First-principles data

[PBEsol] orthorhombic Hf6MnZn5 [Immm], (001) surface, 6.8 Å film: vacuum work function = 4.5 eV
[MS-PBEl] orthorhombic Ta2SiGe [Pmm2], neutral silicon vacancy, 32-atom cell: near-Fermi-level density of states (DOS, window half-width ≈ 0.4 eV) = 0.484 states/eV per atom